DFT results

Within DD-r2SCANH with spin-orbit coupling, monoclinic Cl₂HgO₂Pb₂ (#12) is found to have an excess of the least direct gap over the band gap by DD-r2SCANH of 0.13 eV.
Within DD-r2SCANH with spin-orbit coupling, LiLuO2 (I41/amd) is found to have an excess of the least direct gap over the band gap by DD-r2SCANH of 0.00 eV.
cubic strontium yttrium oxide SrY₂O₄ (#227) was studied in DD-r2SCANH with spin-orbit coupling, where its excess of the least direct gap over the band gap by DD-r2SCANH equals 0.26 eV.
Within DD-r2SCANH with spin-orbit coupling, LiGaSe2 (Pna21) is found to have an excess of the least direct gap over the band gap by DD-r2SCANH of 0.00 eV.
post-aragonite BaCO₃ was studied in DD-r2SCANH with spin-orbit coupling, where its excess of the least direct gap over the band gap by DD-r2SCANH equals 0.08 eV.
Within DD-r2SCANH, alpha-AlHO₂ is found to have an excess of the least direct gap over the band gap by DD-r2SCANH of 0.00 eV.
orthorhombic beryllium aluminum oxide BeAl₂O₄ (#62) was studied in DD-r2SCANH, where its excess of the least direct gap over the band gap by DD-r2SCANH equals 0.00 eV.
rhombohedral B₂HfO₆Sr (#148) was studied in DD-r2SCANH with spin-orbit coupling, where its excess of the least direct gap over the band gap by DD-r2SCANH equals 0.09 eV.
Within DD-r2SCANH, tetragonal sodium magnesium hydride Na₃MgH₅ (#127) is found to have an excess of the least direct gap over the band gap by DD-r2SCANH of 0.29 eV.
triclinic H₂K₄Mo₃O₁₂ (#1) was studied in DD-r2SCANH with spin-orbit coupling, where its excess of the least direct gap over the band gap by DD-r2SCANH equals 0.04 eV.
Cs3NaMo2O8 (P-3m1) was studied in DD-r2SCANH with spin-orbit coupling, where its excess of the least direct gap over the band gap by DD-r2SCANH equals 0.03 eV.
spinel CdGa₂O₄ was studied in DD-r2SCANH with spin-orbit coupling, where its excess of the least direct gap over the band gap by DD-r2SCANH equals 0.08 eV.